Q: What does PET-OMAD-S (machine-learned potential) give for Sr2RhAg (P4/mmm)?
A: The incompressibility is 43 GPa.

Task: estimate the EAM (force field) result for WTi4 (C2/m).
Answer: incompressibility 137 GPa

Q: What does PBEsol give for Pt7Pd (Fm-3m)?
A: The incompressibility is 279 GPa.

Task: estimate the SevenNet-l3i5 (machine-learned potential) result for HgHfO3 (R-3c).
Answer: incompressibility 174 GPa

Q: What does PET-OMAD-S (machine-learned potential) give for Ti2TaAl3 (Cmmm)?
A: The incompressibility is 119 GPa.

Q: What does PBEsol give for HgZn3Se2Te2 (P3m1)?
A: The incompressibility is 52 GPa.

Q: What does PBEsol give for LuSbO4 (C2/m)?
A: The incompressibility is 141 GPa.

Q: What does SevenNet-0 (machine-learned potential) give for V3Ta2WC6 (P4mm)?
A: The incompressibility is 333 GPa.

Q: What does HSE06 give for YLuH4 (P4/mmm) (periodic 1/1 multilayer)?
A: The incompressibility is 90 GPa.

Q: What does PBEsol give for HgZn4SSe4 (R3m)?
A: The incompressibility is 63 GPa.

Q: What does HSE06 give for Mg3CuAg2 (P4/mmm)?
A: The incompressibility is 64 GPa.

Q: What does PBEsol give for Be3Cu5S6Se2 (P3m1)?
A: The incompressibility is 91 GPa.